First-principles data

| crystal | case | method | remark | result |
|---|---|---|---|---|
| a regular Si-O bond near the interface of SiO2 on Si0.5Ge0.5(001) strained to Si | 0.6 Å into the Si0.5Ge0.5 from interface 1, total charge 0, reaction: Si-O + HF → Si-F + H-O | RPBE | one path at one site in one model; not checked against measurements | forward energy barrier 0.93 eV; ETS − EFS 0.32 eV; reaction energy 0.61 eV |
| anatase (titanium(IV) oxide) | N-for-O substitution, net magnetization 0 μB (q = +7), 1 μB (q = +6) | HISS | it has rearranged away from the named sites; the same atoms are lower as another defect; one charge is never the lowest (negative U); an unsure charge correction; such barriers missed their lab check, and real ones can be far lower | Eb,n (classical, CC diagram, q = +7 before capture) 0.07 eV; Marcus electron-capture barrier, q = +7 0.00 eV |
| amorphous In-Ga-Zn-O (In:Ga:Zn = 3:2:1) | In atom (bonded to 5 O and 1 H; to 6 O without the defect; 2.24 Å from the defect) at an O vacancy holding one H (charge +1; as H on metal; the missing O was bonded to 4 In; nearest metals In at 2.0 Å, In at 2.2 Å, In at 2.2 Å, In at 2.3 Å and Ga at 3.3 Å) | DFT (r2SCAN) | not checked against measurements; a learned potential made the glass; without the cell's charged background, about 0.2 eV higher per unit of positive charge; with the core hole its sign may differ | initial-state In 1s core-level binding energy shift relative to the In average in the defect-free film 0.06 eV; initial-state In 1s core-level binding energy shift relative to the same atom in the defect-free structure 0.45 eV |
| step Rh(CH2CHCH2)(CO)2* + O* → Rh(CH2CHCH2)(CO)* + CO2* on Rh(211) with a preadsorbed O coverage of 7.5 nm⁻² | slab cell with a surface area of 1.07 nm² | RPBE//rev-vdW-DF2 | the layer rearranges into a higher form than its reference, and a lower one may exist; the barrier may be too low, as DFT didn't follow the whole path; DFT didn't follow the whole path | activation energy Ea (reference: reactants adsorbed separately) 1.34 eV |